{"formula": "Ba₂Mg₂Sb₃", "sg": "No. 12", "xc": "r²SCAN with spin–orbit coupling", "spin splitting ΔEVB [meV]": 0.00, "valence-band spin-splitting coefficient α [eV Å]": 0.00, "magnitude of the conduction-band spin splitting [meV]": 0.00, "SOC-induced spin-splitting parameter α (conduction band) [eV Å]": 0.00}
{"formula": "BaLaAlTe₄", "sg": "No. 11", "xc": "r²SCAN+rVV10 shifted to the HSE06 gap", "calculated offset of the absorption onset above the band gap [eV]": 1.09, "energy at which direct absorption first reaches 10 per micrometre [eV]": 2.78, "direct optical absorption coefficient α at λ = 589 nm [per μm]": 0.15, "ideal solar cell efficiency for a 0.5 μm thick absorber with direct absorption only [%]": 8.4}